At the MS2 level, a two-dimensional (2D) nanosheet of SnNbSe$_{2}$Te$_{2}$ (+2.4% equibiaxial in-plane strain) shows a density of states within about 0.2 eV of the Fermi level of 0.423 states/eV per atom. According to EDIP (force field), 27R-silicon carbide (uniaxial ε_[1-100] = +2%, ε$_{⊥}$ = 0) has an energy relative to the unstrained cell of 5.521 meV/atom and a uniaxial stress, positive in tension of 8.434 GPa. At the r2SCAN level, Nb$_{2}$HfPb$_{3}$O$_{9}$ (No. 65) (+1.2% biaxial strain parallel to (001)) shows a longest distance from Hf to its first shell of neighbours of 2.092 Å and a strain normal to the (001) plane of -0.731 %. According to LDA, AlB$_{3}$N$_{4}$ (No. 25) (under 1 GPa) (remark: doubtful) has an electron effective mass of 0.70 electron masses. At the PBE+U level, CsNiBF6 (Imma) shows a magnetic moment of 0.00 μB per atom. According to r2SCAN, TiMoN$_{2}$ (No. 187) (constrained to the ZrTiN$_{2}$ lattice) has a mean distance to the nearest neighbour of 2.209 Å and a mean distance from the Mo site to its 6 nearest neighbours of 2.204 Å. At the Stillinger-Weber (force field) level, Cd2Zn3Te5 (R3m) shows an elastic constant C44 of 16.80 GPa, a Poisson's ratio (Hill average) of 0.317, a longitudinal speed of sound in a polycrystal of 3.648 km/s, a transverse speed of sound in a polycrystal of 1.889 km/s and an elastic Debye temperature of 201.5 K. According to PBEsol, Nb6PtPd (P4/mmm) has a density of states within about 0.2 eV of the Fermi level of 1.052 states/eV per atom.